[r2SCAN+rVV10] Si2N2O in the amorphous state, reaction Si-O + CH3OH → Si-OCH3 + H-O of one molecule with one Si-O bond, at one 1.64 Å bond picked as typical, with the attacked Si bonded to 1 O and 3 N, and the leaving O to 2 Si at an angle of 114° to the bond (remark: a learned potential made the glass; other bonds change too; the attacked bond doesn't fully break): ZPE-corrected minus uncorrected reaction energy (both measured from the free gas and the empty glass) = 0.13 eV
[r2SCAN on PBEsol geometries] Al3Cu2 in P-3m1, Al lattice sites left vacant at random, 6.0 per 100 lattice sites, or 10% of the Al sites: electronic density of states at the Fermi energy, N(E_F) = 0.21 states/(eV atom)
[r2SCAN+rVV10] ZnO(0001) (wurtzite, hydroxylated, 5.6 bridging OH/nm²), surface O atom (bonded to 2 H and Zn; donating 2 H bonds to F; 0.6 Å above the adsorbate-free surface's top heavy atom) beside reacted NF3 (split into NO (with O from the slab, on O) and 3 × F (on Zn)), coverage 0.92 per nm² (remark: the slab has an unscreened polarization field; other products may be lower): O–H bond length = 0.99 angstrom, O–Zn bond length = 2.06 angstrom, d_min(H···F) as H-bond donor = 1.70 angstrom
[DFT-r2SCAN] Al_Si defect near the polar-face SiO2/4H-SiC interface, 5.9 Å into the 4H-SiC from interface 1, the Si face, (0001), of 4H-SiC against SiO2, at a site bonded to 4 C, Fermi level at the VBM of 4H-SiC, against fcc Al and Si (remark: one site in one model; not checked against measurements): E_f (q = 0) = 1.75 eV, E_f (q = -1) = 2.04 eV
[DFT-r2SCAN] amorphous In-Zn oxide (In:Zn = 1:5), Zn atom (bonded to 4 O; 3.77 Å from the defect) at an O vacancy with one H 2.2 Å away (charge -1; as H on metal; the missing O was bonded to 4 Zn; the metals nearest to the vacant site are Zn at 1.6 Å, Zn at 1.6 Å, Zn at 1.9 Å, Zn at 2.3 Å and Zn at 3.4 Å) (remark: such values missed their lab check; a learned potential made the glass; it may ionize in a larger cell; metals trap two of the electrons, and in HSE06 such forms are almost never as stable as charge +1; the sign means little, as η is near 1): C_Q (e²qQ/h) of ⁶⁷Zn = -24.5 MHz, asymmetry parameter η of the electric field gradient tensor = 0.99
[r2SCAN molecular dynamics] initially bare m-HfO2(-111) in which O has been exchanged for S, 5.3 per nm², recoil ejection of HfS3 from the surface, kick along the outward normal to the group HfS3 as a whole with ligands that it shared with its neighbours, which has 3 Hf-O and 5 S-Hf bonds to the surface and whose Hf lies 1.44 Å below the highest atom, 1.31 nm² cell at 0 K, one trajectory after a recoil of 17.5 eV: HfS2 exit angle relative to the normal as it clears the surface = 15 °, translational kinetic energy of HfS2 parallel to the surface at the moment of escape = 0.09 eV, KE_rot + KE_vib of HfS2 as it clears the surface = 0.72 eV, total kinetic energy of the slab atoms at the moment the HfS2 comes clear = 2.90 eV, largest displacement of any substrate atom when the HfS2 fragment breaks free of the surface = 0.72 angstrom
[r2SCAN+rVV10] ordered Mg0.5Zn0.5Se in P-4m2, point defect Ru(Mg), an ordered alloy (remark: the spin is unsure): unpaired electron count at charge +2 = 0.0, unpaired electron count at charge +1 = 1, unpaired electron count at charge 0 = 4, unpaired electron count at charge -1 = 3, local magnetic moment on the Ru atom in charge state +1, within its PAW sphere = 0.77 Bohr magnetons, local magnetic moment on the Ru atom in charge state 0, within its PAW sphere = 2.93 Bohr magnetons
[r2SCAN+rVV10] substrate-free film of 6 cation layers cut parallel to (10-10) from a wurtzite-type GaN crystal (P63mc), 2×1 cell, bare, doped with 1 Sc for Ga per 33 Å² cell, dopants in the middle layers (remark: not checked against measurements): average effective coordination number (ECN) of scandium atoms = 4.0, average Sc bond length = 2.066 angstrom, average Bader effective charge of Sc = 1.90 e, mean change in the vectors of bonds distant from the dopant sites = 0.01 angstrom
[DFT-r2SCAN] a-In–Ga–Zn–O with cation ratio In:Ga:Zn = 1:2:1, O atom (bonded to 2 Ga and 1 Zn; 2.68 Å from the defect) at an O vacancy (charge 0; the missing O was bonded to 1 In and 2 Ga; nearest metals Ga at 1.6 Å, Ga at 1.6 Å, In at 2.9 Å, Ga at 3.1 Å and Zn at 3.1 Å) (remark: such values missed their lab check; a learned potential made the glass): ¹⁷O QCC (C_Q) = 3.76 MHz, asymmetry parameter η of the electric field gradient tensor = 0.36
[r2SCAN+rVV10] Pca2₁ HfO2 with Y on 6.25% and Ta on 6.25% of the cation sites, (001) film at 0% biaxial strain, one quasi-random Hf28Y2Ta2O64 cell, uniform polarization reversal with oxygen crossing the cation planes, through Pbcm (remark: not checked against measurements): polarization reversal barrier = 162.6 meV per formula unit, E_reversed − E_initial (dopants fixed in place) = 0.2 meV per formula unit, spontaneous polarisation along c, taken as half the switched charge = 68.1 μC/cm²
[HISS] alpha-quartz silica in P3221, B(Si)-Ge(Si) pair, net spin 1 μB at charge -2 and 0 μB at charge -3, in a metastable form at charge -3 (remark: one charge is never the lowest (negative U); the pair isn't bound at some charges; an unsure charge correction; such values missed their lab check): vertical optical transition energy for electron ionization at q = -3 = 3.22 eV, vertical emission energy for radiative hole capture at charge state -3 = 5.75 eV
[r2SCAN with a full core hole] a-In-Ga-O (cation ratio In:Ga = 1:2), O atom (neighbours Ga at 1.84 Å (which has 5 O), In at 2.16 Å (6 O), In at 2.30 Å (6 O)), defect-free, quenched sample 4, 1 eV broadening, energy scale calibrated to ZnO's measured peak (remark: such values missed their lab check; a learned potential made the glass): oxygen K-edge photoabsorption onset (defined by σ reaching 0.25 Mb) = 531.72 eV, O K-edge absorption centroid position in the 528–548 eV window = 538.21 eV, location of the 1st of 2 maxima in the O K-edge absorption cross-section = 533.5 eV, absorption peak position E_peak at the O K edge (peak 2 of 2) = 537.0 eV